Calculated properties

crystal & space group & method & formation energy [eV/atom] \\
\hline
CuZn$_2$GaSe$_4$ & P$\bar{4}$2c & r2SCAN+rVV10 & -0.69 \\
Li$_2$Gd$_3$Mg$_{13}$Ru$_2$ & Pmmm & r2SCAN & -0.03 \\
Sc$_4$Fe$_2$Si$_3$B & Cm & r2SCAN & -0.60 \\
AlBS$_3$ & P$\bar{1}$ & HSEsol & -0.74 \\